r2SCAN gives BaAl2 (P6/mmm) a cell volume per atom of 31.7 Å^3/atom.
PBE predicts that Li$_2$Ta$_3$Os$_2$Al (Pn$\bar{3}$m) has a cell volume per atom of 15.3 Å^3/atom.
Measurements on SnSe (Pnma) find a band gap of 0.9 eV (Pnma, indirect). GW (G₀W₀@r2SCAN) predicts that orthorhombic tin selenide (Pnma) has a calculated E$_g$ of 1.44 eV.
r2SCAN+rVV10 predicts that Mg(O$_2$)$_2$ (magnesium superoxide) (I4/mmm) (remark: the magnetic order is undecided) has a magnetization M of 0.00 μB per atom.
r2SCAN+U gives MgVSi2O6 (C2/c) a max. atomic moment of 2.22 μ_B, a volume magnetization μ$_{0M}$ of 0.00 T and an energy of the lowest non-ferromagnetic order relative to the ferromagnetic state of -70 meV per magnetic atom.
r2SCAN+U predicts that SrMgHf$_2$O$_6$ (Cmcm) has an E$_{form}$ of -3.56 eV atom⁻¹.
r2SCAN gives Ba$_2$Mg$_{14}$Pt$_3$ (R$\bar{3}$m) an E$_{form}$ of -0.40 eV atom⁻¹.
PBEsol predicts that K2Co(CO3)2 (C2/m) has a cell volume per atom of 11.8 Å^3/atom.
r2SCAN predicts that Ti$_2$W$_4$Ni$_3$B$_6$ (Immm) has a mass per unit volume of 11.62 g cm⁻³, an energy relative to competing phases of 19 meV atom⁻¹ and a DOS at the Fermi level of 0.33 per eV per atom.
PBE predicts that Cu$_4$FeS$_5$ (Cmc2$_1$) has an E$_{form}$ of -0.25 eV atom⁻¹.
r2SCAN predicts that Zr2MnSi2 (P4/mbm) has a magnetization M of 0.54 μB per atom.
r2SCAN gives Pr$_2$AlCrO$_6$ (R$\bar{3}$) an E$_{form}$ of -3.33 eV atom⁻¹.
r2SCAN+rVV10 gives HfPtGe (Pnma) a cell volume per atom of 16.6 Å^3/atom.
r2SCAN predicts that Ba$_2$AuAs (Cmcm) has a cell volume per atom of 33.9 Å^3/atom.
r2SCAN predicts that Li$_3$PtH$_6$ (R$\bar{3}$c) has a calculated E$_g$ of 0.00 eV.
r2SCAN+rVV10 predicts that TlTaSe$_3$ (P6$_3$mc) has a cell volume per atom of 26.8 Å^3/atom.
r2SCAN predicts that HfNi$_3$Au$_2$ (Cmc2$_1$) has an E$_{form}$ of -0.31 eV atom⁻¹.
r2SCAN predicts that TlUO$_3$ (Pm$\bar{3}$m) has a max. atomic moment of 0.92 μ_B, a volume magnetization μ$_{0M}$ of 0.00 T and an energy of the lowest non-ferromagnetic order relative to the ferromagnetic state of -14 meV per magnetic atom.
r2SCAN predicts that Zn$_2$Ni$_3$TeO$_8$ (R$\bar{3}$m) has a mass per unit volume of 6.14 g cm⁻³, an energy relative to competing phases of -12 meV atom⁻¹ and an E$_{coh}$ per atom of 4.32 eV atom⁻¹.
r2SCAN gives CoOs$_3$As$_8$ (P2/m) a mass per unit volume of 10.21 g cm⁻³, an energy relative to competing phases of 15 meV atom⁻¹, an E$_{coh}$ per atom of 4.60 eV atom⁻¹ and a DOS at the Fermi level of 0.10 per eV per atom.
PBEsol predicts that BaGa$_2$Ge$_4$ (C2/m) has a magnetization M of 0.00 μB per atom.
PBE gives CsB$_2$F$_7$ (Fdd2) an E$_{form}$ of -2.93 eV atom⁻¹.
r2SCAN+U fit to orders gives CoSO4·H2O (C2/c) (transition: Néel) a Néel temperature in the mean-field approximation from a fit to the energies of magnetic configurations of 23 K, a θ$_{CW}$ (fit to energies of magnetic configurations) of -21 K, a magnon bandwidth W from a fit to the energies of magnetic configurations of 4 meV and a magnon velocity from energy mapping of 1.8 km s⁻¹.
r2SCAN+rVV10 predicts that Co$_2$O$_3$ (cobalt(III) oxide) (C2/m) has a max. atomic moment of 2.54 μ_B, a volume magnetization μ$_{0M}$ of 0.00 T and an energy of the lowest non-ferromagnetic order relative to the ferromagnetic state of -127 meV per magnetic atom.
PBE gives AlCrO2 (P2/c) a mass per unit volume of 4.38 g cm⁻³, an E$_{coh}$ per atom of 5.52 eV atom⁻¹ and a DOS at the Fermi level of 0.18 per eV per atom.
r2SCAN predicts that Ti$_2$Pd$_2$Pb (P4/mbm) has a magnetization M of 0.00 μB per atom.
r2SCAN+D4 gives GaGeBr$_5$ (P$\bar{1}$) an E$_{form}$ of -0.78 eV atom⁻¹.
r2SCAN+D4 gives GaIrI$_6$ (F222) a mass per unit volume of 6.13 g cm⁻³ and an energy relative to competing phases of 42 meV atom⁻¹.
r2SCAN+rVV10 gives Ba6Hf5S16 (I4/mmm) a cell volume per atom of 25.3 Å^3/atom.
r2SCAN+U gives CrThI$_4$Br$_2$ (C2/c) a cell volume per atom of 41.6 Å^3/atom.
r2SCAN predicts that WMo$_2$Si$_6$ (Fmmm) (spin-paired calculation) has a K$_0$ of 224 GPa.
r2SCAN+rVV10 gives RbNbV$_2$O$_8$ (Pnma) a cell volume per atom of 14.9 Å^3/atom.